4H-silicon carbide, Li_C, polytype 4H, site C(k), defect charge -1, Li relaxed off-site (akin to interstitial + adjacent vacancy), defect density 1e20 cm^-3, scattering by free carriers excluded, direction-averaged
functional: PBEsol (partly with r²SCAN force constants) + T-matrix and Boltzmann transport
remark: the same calculation in r2SCAN missed its lab check on dopants that give free carriers; the defect's scattering is probably a little low; from a small supercell, whose images affect the defect strongly
suppression of the phonon thermal conductivity at 300 K: 57 %
defect-induced thermal resistivity at 300 K: 3.2 m K/kW

two-atom system of uncharged As and Lu in free space, state: lowest found, energy reference: free atoms
functional: scalar-relativistic LDA
remark: not checked against measurements
E_int at R = 0.8 Å: 469.2 eV
E_int at R = 0.9 Å: 286.1 eV
E_int at R = 1 Å: 178.9 eV
E_int at R = 1.1 Å: 112.6 eV
E_int at R = 1.2 Å: 71.01 eV
E_int at R = 1.3 Å: 44.71 eV

BN (F-43m), coherent twin boundary on (111), a rotation twin, under 2% tensile biaxial strain in the plane
functional: HSE06 on r²SCAN geometries
remark: not checked against measurements
planar fault energy: 122 mJ/m²

wurtzite GaN (P63mc), interstitial Au, in its lowest form at each charge
functional: HSE06
remark: not checked against measurements
trace of the relaxation volume tensor for q = +2, E_F at the VBM: 25.0 Å^3
relaxation volume of the defect with charge +2, electron chemical potential at the CBM: 37.2 Å^3
dΔE_f/dε for (001) in-plane biaxial strain (positive in tension), q = +2, ε_F = 0 at the VBM: -510 meV/%
minimum ∂E_form/∂ε over orientations, uniaxial tension along [100] with lateral relaxation, charge state +2, Fermi level at E_v: -198 meV/%
formation energy change per unit tensile strain under [100] uniaxial stress, highest value over orientations, q = +2, E_F at the valence band maximum: -123 meV/%

OH-terminated amorphous Al2O3 (7.2 OH nm⁻²), surface Al atom (bonded to 4 O, and to O of the adsorbate; 3.2 Å below the adsorbate-free surface's top heavy atom; one of 2 alike) beside reacted MeCHO (bonded to the surface, from which H2O came loose), adsorbate coverage of 0.90 per nm²
functional: r²SCAN ΔSCF on r²SCAN+rVV10 geometries
remark: one small patch, and a learned potential made the glass; the surface is metastable, as it has a lower form; its calibration, in a metal, may not carry over; other products may be lower
binding energy E_b of the aluminum 2p3/2 level with respect to the vacuum level of the surface without adsorbates (calibrated to one measured line): 79.72 eV

cubic diamond (carbon), H_i, charge -1, D3d symmetry, local vibrational mode: the highest of 2
functional: r²SCAN
remark: rough, as the stretch pulls hard on its neighbours
Δω_harm (H→D at the defect): -673.3 cm-1
H/D wavenumber ratio in the harmonic approximation on deuteration of the defect: 1.385

16-formula-unit anatase TiO2 cell containing 1 substitutional La_Ti and 1 interstitial H_i, lowest-energy configuration found, zero stress, space group Pm, axes of the ideal anatase cell with a ≤ b
functional: GGA-PBEsol
remark: the same calculation in PBEsol on the r2SCAN+rVV10 structure missed its lab check
a-axis high-frequency permittivity ε_∞: 6.42
high-frequency relative permittivity ε_∞ in the b direction: 6.31
high-frequency dielectric constant along c: 5.85

α-cristobalite SiO2(101) with a single-silanol density of 4.9 nm⁻², band of the Hf-Cl stretch of Cl bonded to Hf (one mode per cell) at the reacting site after the step Hf-O-H* + HfCl4 → Hf-O-HfCl3* + HCl (earlier: HfCl4 binds at O-H and loses Cl as HCl, then H2O replaces the grafted group's Cl with OH, releasing HCl (three times)), cell area 1.6 nm²
functional: rev-vdW-DF2
remark: the product may have lower forms
average length of the bonds undergoing the stretching vibration: 2.395 Å